Computed values

- CuNbO₃ [C2/m, monoclinic]: r2SCAN+rVV10 ΔH_f -2.16 eV per atom
- ReIr [P-6m2, hexagonal]: DFT (r2SCAN) ΔH_f -0.21 eV per atom
- cadmium hafnate [R-3, rhombohedral]: DFT (r2SCAN) ΔH_f -2.76 eV per atom
- In₃₁VN₃₂ [Pm-3m, cubic]: DFT (r2SCAN) ΔH_f 0.05 eV per atom
- Zr3SiN [Cmcm]: r2SCAN+rVV10 ΔH_f -1.34 eV per atom
- Sr₁₆Al₂₄SbO₄₈Se₃ [F-43m, cubic]: DFT (r2SCAN) ΔH_f -3.20 eV per atom
- Sr₂HfO₄ [Pbam, orthorhombic]: hybrid DFT (HSE06) ΔH_f -3.22 eV per atom
- Sc₃ReO [C2/m, monoclinic]: DFT (r2SCAN) ΔH_f -1.38 eV per atom
- V₂CAs [P6₃/mmc, hexagonal]: DFT (r2SCAN) ΔH_f -0.62 eV per atom
- Ba3Mo2O9 [Cm]: hybrid DFT (HSE06) ΔH_f -2.56 eV per atom
- CaBiO₂Cl [P2₁/m, monoclinic]: r2SCAN+rVV10 ΔH_f -2.29 eV per atom
- MgIr₆Si₄ [P-6m2, hexagonal]: DFT (r2SCAN) ΔH_f -0.69 eV per atom
- CaMg₄Zn₂ [P4₂/mnm, tetragonal]: r2SCAN+rVV10 ΔH_f -0.11 eV per atom
- Ag₄BiIn₃(SeO₄)₈ [C2/m, monoclinic]: r2SCANh ΔH_f -0.85 eV per atom
- AlNbO4 [Pbcn]: DFT (r2SCAN) ΔH_f -3.07 eV per atom
- Y₂ZnCo₂(CN)₁₂ [P1, triclinic], spin-paired calculation: DFT (r2SCAN) ΔH_f -0.08 eV per atom
- BaAg₄Ga₂ [I4/mmm, tetragonal]: DFT (r2SCAN) ΔH_f -0.12 eV per atom
- YAl₂Ge₂ [P-3m1, trigonal]: DFT (r2SCAN) ΔH_f -0.49 eV per atom
- Ga₁₅RuSi₁₆O₄₈ [Cm, monoclinic]: DFT (r2SCAN) ΔH_f -2.40 eV per atom
- CeRuAsN [P4/nmm, tetragonal]: r2SCAN+rVV10 ΔH_f -1.18 eV per atom
- As₃Se₂ [R-3m, rhombohedral]: r2SCAN+rVV10 ΔH_f -0.02 eV per atom
- Y2Zr3Ge4 [P21/c]: r2SCAN+rVV10 ΔH_f -1.01 eV per atom
- bismuth arsenide [R3m, rhombohedral]: r2SCAN+rVV10 ΔH_f -0.05 eV per atom
- perovskite calcium titanate [Pnma, orthorhombic]: r2SCAN+U ΔH_f -3.46 eV per atom [observed: formation enthalpy = -1661 kJ/mol, or -3.4423 eV/atom (perovskite, orthorhombic, 298 K)]